Computed values

r2SCAN gives 119Sn Mössbauer spectroscopy of InGa4Sn (No. 191) an isomer shift against CaSnO3 or SnO2 (Sn) of 3.06 mm/s, a quadrupole splitting (Sn) of -0.19 mm/s, a field gradient Vzz (Sn) of 2.27 ×10²¹ V/m² and a field gradient's asymmetry (Sn) of 0.00.

r²SCAN+rVV10 predicts that 119Sn Mössbauer spectroscopy of Bi2SnTe4 (No. 166) has an isomer shift against CaSnO3 or SnO2 (Sn) of 3.52 mm/s, a quadrupole splitting (Sn) of -0.04 mm/s, a field gradient Vzz (Sn) of 0.48 ×10²¹ V/m² and a field gradient's asymmetry (Sn) of 0.00.

r2SCAN predicts that the 119Sn Mössbauer spectrum of Ca3InSn2 (P4/mmm) has an isomer shift against CaSnO3 or SnO2 (Sn) of 2.29 mm/s, a quadrupole splitting (Sn) of 0.54 mm/s, a field gradient Vzz (Sn) of -6.55 ×10²¹ V/m² and a field gradient's asymmetry (Sn) of 0.00.

r2SCAN predicts that 119Sn Mössbauer spectroscopy of LaGaSn (No. 9) has an isomer shift against CaSnO3 or SnO2 (Sn) of 1.79 mm/s, a quadrupole splitting (Sn) of 0.87 mm/s, a field gradient Vzz (Sn) of -10.3 ×10²¹ V/m² and a field gradient's asymmetry (Sn) of 0.36.

r2SCAN predicts that 119Sn Mössbauer spectroscopy of CaRh2Sn2 (No. 139) has an isomer shift against CaSnO3 or SnO2 (Sn) of 1.76 mm/s, a quadrupole splitting (Sn) of -0.57 mm/s, a field gradient Vzz (Sn) of 6.84 ×10²¹ V/m² and a field gradient's asymmetry (Sn) of 0.00.

r2SCAN gives the 119Sn Mössbauer spectrum of CaPt2InSn (P21/m) an isomer shift against CaSnO3 or SnO2 (Sn) of 1.63 mm/s, a quadrupole splitting (Sn) of 0.49 mm/s, a field gradient Vzz (Sn) of -5.41 ×10²¹ V/m² and a field gradient's asymmetry (Sn) of 0.75.

r2SCAN gives the 119Sn Mössbauer spectrum of YZr2Sn (Cmcm) an isomer shift against CaSnO3 or SnO2 (Sn) of 1.71 mm/s, a quadrupole splitting (Sn) of 0.08 mm/s, a field gradient Vzz (Sn) of -0.86 ×10²¹ V/m² and a field gradient's asymmetry (Sn) of 0.72.

r2SCAN predicts that 119Sn Mössbauer spectroscopy of V3SnN (No. 63) has an isomer shift against CaSnO3 or SnO2 (Sn) of 1.68 mm/s, a quadrupole splitting (Sn) of -1.59 mm/s, a field gradient Vzz (Sn) of 19.0 ×10²¹ V/m² and a field gradient's asymmetry (Sn) of 0.22.

r²SCAN+rVV10 gives 119Sn Mössbauer spectroscopy of AgBiSnTe3 (No. 11) an isomer shift against CaSnO3 or SnO2 (Sn) of 3.59 mm/s, a quadrupole splitting (Sn) of -0.54 mm/s, a field gradient Vzz (Sn) of 6.40 ×10²¹ V/m² and a field gradient's asymmetry (Sn) of 0.24.

r2SCAN gives 119Sn Mössbauer spectroscopy of Pd4SnTe (No. 63) an isomer shift against CaSnO3 or SnO2 (Sn) of 1.64 mm/s, a quadrupole splitting (Sn) of -0.47 mm/s, a field gradient Vzz (Sn) of 5.68 ×10²¹ V/m² and a field gradient's asymmetry (Sn) of 0.10.

r2SCAN predicts that the 119Sn Mössbauer spectrum of Rh4SnSb (Cmcm) has an isomer shift against CaSnO3 or SnO2 (Sn) of 1.38 mm/s, a quadrupole splitting (Sn) of -0.34 mm/s, a field gradient Vzz (Sn) of 4.05 ×10²¹ V/m² and a field gradient's asymmetry (Sn) of 0.19.

r²SCAN+rVV10 gives 119Sn Mössbauer spectroscopy of AgInSnSe4 (No. 82) an isomer shift against CaSnO3 or SnO2 (Sn) of 1.64 mm/s, a quadrupole splitting (Sn) of 0.17 mm/s, a field gradient Vzz (Sn) of -2.00 ×10²¹ V/m² and a field gradient's asymmetry (Sn) of 0.00.

r2SCAN gives 119Sn Mössbauer spectroscopy of SrMg2PtSn (No. 107) an isomer shift against CaSnO3 or SnO2 (Sn) of 1.95 mm/s, a quadrupole splitting (Sn) of -0.49 mm/s, a field gradient Vzz (Sn) of 5.89 ×10²¹ V/m² and a field gradient's asymmetry (Sn) of 0.00.

r2SCAN gives 119Sn Mössbauer spectroscopy of Ca7SnGe2N2 (No. 65) an isomer shift against CaSnO3 or SnO2 (Sn) of 1.70 mm/s, a quadrupole splitting (Sn) of 0.21 mm/s, a field gradient Vzz (Sn) of -2.52 ×10²¹ V/m² and a field gradient's asymmetry (Sn) of 0.33.

r2SCAN predicts that 119Sn Mössbauer spectroscopy of Y3RhPt2Al2Sn (No. 38) has an isomer shift against CaSnO3 or SnO2 (Sn) of 1.72 mm/s, a quadrupole splitting (Sn) of 0.44 mm/s, a field gradient Vzz (Sn) of -5.13 ×10²¹ V/m² and a field gradient's asymmetry (Sn) of 0.52.

r2SCAN gives the 119Sn Mössbauer spectrum of FeSnF4 (P21/c) an isomer shift against CaSnO3 or SnO2 (Sn) of 4.63 mm/s, a quadrupole splitting (Sn) of -0.47 mm/s, a field gradient Vzz (Sn) of 5.24 ×10²¹ V/m² and a field gradient's asymmetry (Sn) of 0.74.

r2SCAN gives 119Sn Mössbauer spectroscopy of β-IrSn4 an isomer shift against CaSnO3 or SnO2 (Sn) of 2.19 mm/s, a quadrupole splitting (Sn) of -1.02 mm/s, a field gradient Vzz (Sn) of 11.4 ×10²¹ V/m² and a field gradient's asymmetry (Sn) of 0.68.

r2SCAN gives 119Sn Mössbauer spectroscopy of RhPtAgSn (No. 216) an isomer shift against CaSnO3 or SnO2 (Sn) of 1.29 mm/s and a quadrupole splitting (Sn) of 0.00 mm/s.

r2SCAN gives 119Sn Mössbauer spectroscopy of Ni2TiSn (No. 225) an isomer shift against CaSnO3 or SnO2 (Sn) of 1.20 mm/s and a quadrupole splitting (Sn) of 0.00 mm/s.

r2SCAN predicts that 119Sn Mössbauer spectroscopy of Y3RuPt2InSn2 (No. 38) has an isomer shift against CaSnO3 or SnO2 (Sn) of 1.69 mm/s, a quadrupole splitting (Sn) of -0.08 mm/s, a field gradient Vzz (Sn) of 1.02 ×10²¹ V/m² and a field gradient's asymmetry (Sn) of 0.08.

r2SCAN gives 119Sn Mössbauer spectroscopy of Sn (No. 191) an isomer shift against CaSnO3 or SnO2 (Sn) of 2.56 mm/s, a quadrupole splitting (Sn) of 0.69 mm/s, a field gradient Vzz (Sn) of -8.27 ×10²¹ V/m² and a field gradient's asymmetry (Sn) of 0.00.

r2SCAN predicts that 119Sn Mössbauer spectroscopy of Ag14AlSn (No. 38) has an isomer shift against CaSnO3 or SnO2 (Sn) of 2.07 mm/s.

r2SCAN gives 119Sn Mössbauer spectroscopy of Ho3CuSnS7 (No. 173) an isomer shift against CaSnO3 or SnO2 (Sn) of 1.38 mm/s, a quadrupole splitting (Sn) of 0.28 mm/s, a field gradient Vzz (Sn) of -3.41 ×10²¹ V/m² and a field gradient's asymmetry (Sn) of 0.00.

r²SCAN+rVV10 predicts that 119Sn Mössbauer spectroscopy of Ca4InSnP2 (No. 38) has an isomer shift against CaSnO3 or SnO2 (Sn) of 2.38 mm/s, a quadrupole splitting (Sn) of -0.92 mm/s, a field gradient Vzz (Sn) of 11.0 ×10²¹ V/m² and a field gradient's asymmetry (Sn) of 0.30.

r²SCAN+rVV10 gives 119Sn Mössbauer spectroscopy of CeSn2I8 (No. 12) an isomer shift against CaSnO3 or SnO2 (Sn) of 3.68 mm/s, a quadrupole splitting (Sn) of 1.77 mm/s, a field gradient Vzz (Sn) of -20.5 ×10²¹ V/m² and a field gradient's asymmetry (Sn) of 0.49.

r2SCAN predicts that 119Sn Mössbauer spectroscopy of MgPt6Sn (No. 123) has an isomer shift against CaSnO3 or SnO2 (Sn) of 1.51 mm/s, a quadrupole splitting (Sn) of -0.13 mm/s, a field gradient Vzz (Sn) of 1.57 ×10²¹ V/m² and a field gradient's asymmetry (Sn) of 0.00.

r2SCAN gives 119Sn Mössbauer spectroscopy of Sc8CoSn2 (No. 71) an isomer shift against CaSnO3 or SnO2 (Sn) of 1.55 mm/s, a quadrupole splitting (Sn) of 0.40 mm/s, a field gradient Vzz (Sn) of -4.83 ×10²¹ V/m² and a field gradient's asymmetry (Sn) of 0.03.

r2SCAN gives 119Sn Mössbauer spectroscopy of PtCuZn3Sn2 (No. 194) an isomer shift against CaSnO3 or SnO2 (Sn) of 1.83 mm/s, a quadrupole splitting (Sn) of -0.26 mm/s, a field gradient Vzz (Sn) of 3.15 ×10²¹ V/m² and a field gradient's asymmetry (Sn) of 0.00.

r2SCAN predicts that the 119Sn Mössbauer spectrum of Li2CeSnS4 (P2/m) has an isomer shift against CaSnO3 or SnO2 (Sn) of 3.07 mm/s, a quadrupole splitting (Sn) of -0.08 mm/s, a field gradient Vzz (Sn) of 0.96 ×10²¹ V/m² and a field gradient's asymmetry (Sn) of 0.48.

r2SCAN predicts that 119Sn Mössbauer spectroscopy of AgZrSnS4 (No. 74) has an isomer shift against CaSnO3 or SnO2 (Sn) of 2.40 mm/s, a quadrupole splitting (Sn) of 0.15 mm/s, a field gradient Vzz (Sn) of -1.76 ×10²¹ V/m² and a field gradient's asymmetry (Sn) of 0.48.

r2SCAN gives 119Sn Mössbauer spectroscopy of NaSn2F5 (No. 133) an isomer shift against CaSnO3 or SnO2 (Sn) of 3.35 mm/s, a quadrupole splitting (Sn) of 2.10 mm/s, a field gradient Vzz (Sn) of -24.9 ×10²¹ V/m² and a field gradient's asymmetry (Sn) of 0.31.

r2SCAN predicts that the 119Sn Mössbauer spectrum of CePtSn (P-62m) has an isomer shift against CaSnO3 or SnO2 (Sn) of 1.80 mm/s, a quadrupole splitting (Sn) of -0.66 mm/s, a field gradient Vzz (Sn) of 8.01 ×10²¹ V/m² and a field gradient's asymmetry (Sn) of 0.02.